| Crystal | System | Theory | Remark | Strongest-binding-site segregation energy, relative to the most stable site in bulk Cu (negative if bound) [eV] |
|---|---|---|---|---|
| Zn at the Σ5 [001] symmetric tilt grain boundary with (310) boundary plane in fcc Cu | 1.24 at/nm² of solute | RPBE | the same calculation in r2SCAN missed its lab check | -0.17 |